{"compound": "beta-K₃AlF₆", "space_group": "I4/m", "method": "diffusion Monte Carlo on cohesion (with LDA's fixed nodes)", "cohesive energy by diffusion Monte Carlo [eV per atom]": 4.593}